- La2Ga3 intermetallic (#63): r2SCAN formation energy -0.77 eV/atom
- TiCuAuZn intermetallic (#216): r2SCAN elastic constant (C11) 159 GPa, elastic constant (C12) 146 GPa, elastic constant (C44) 83.0 GPa
- LiEuGe2 (Pnma): r2SCAN mean Bader charge (Li) 0.85 e, mean Bader charge (Eu) 1.32 e, mean Bader charge (Ge) -1.09 e
- strontium copper mercury fluoride (SrCuHg2F8) (#2): r2SCAN nearest neighbours (Cu–F) 1.87 Å, nearest neighbours (Hg–F) 2.25 Å, nearest neighbours (Sr–F) 2.39 Å
- TaNb14Rh intermetallic (#65): r2SCAN interband ε2 (3 eV) 18, interband ε2 (5 eV) 18
- strontium palladium gold germanide (Sr2Pd6AuGe) (#12): r2SCAN volume 21.0 Å³/atom
- CuNiSSe (#160): r2SCAN (remark: metallic, and in good metals electrons carry most of the heat) bulk over shear modulus 4.38, longitudinal sound speed 4.33 km/s, transverse sound speed 1.81 km/s, mean sound speed 2.05 km/s, Debye temperature 232 K, minimum lattice thermal conductivity 0.64 W/(m K)
- Y3Sc2Mg3 intermetallic (#71): r2SCAN nearest neighbours (Sc–Mg) 3.10 Å, nearest neighbours (Y–Mg) 3.26 Å
- calcium zinc silicide (Ca3Zn9Si2) (#71): r2SCAN width of hyperbolic range 0.00 eV, mean interband ε2 from 800 to 2500 nm 46
- calcium platinum tin germanide (Ca2Pt4SnGe3) (#115): r2SCAN plasma frequency 4.87 eV, rms Fermi velocity 6.53 ×10⁵ m/s, resistivity times mean free path 13.8 ×10⁻¹⁶ Ω m², lowest plasma frequency 2.85 eV, highest plasma frequency 5.61 eV, resistivity times mean free path along best axis 10.3 ×10⁻¹⁶ Ω m²
- Sr4ZrTi3O12 (Pmmm): r2SCAN hole mass (along a) 1.6 m_e, hole mass (along b) 2.6 m_e, hole mass (along c) 3.4 m_e
- alpha-NaFeO2-type BiKS2: r2SCAN+rVV10 shifted to the HSE06 gap refractive index at 589 nm (across c) 3.14, refractive index at 589 nm (along c) 2.78
- cobalt zinc germanide (Co4ZnGe6) (#121): r2SCAN bulk modulus 145 GPa
- TlCuUTe4 (P21/m): r2SCAN+rVV10 mean Bader basin volume (Tl) 30.4 Å³, mean Bader basin volume (Cu) 14.9 Å³, mean Bader basin volume (U) 22.0 Å³, mean Bader basin volume (Te) 35.6 Å³
- Ba2AgSn6 (P-3m1), 119Sn Mössbauer spectrum: r2SCAN isomer shift against CaSnO3 or SnO2 (Sn) 2.41 mm/s, quadrupole splitting (Sn) -1.06 mm/s, field gradient Vzz (Sn) 11.7 ×10²¹ V/m², field gradient's asymmetry (Sn) 0.77
- RuPt4 intermetallic (#87): r2SCAN mean Bader charge (Ru) 0.52 e, mean Bader charge (Pt) -0.13 e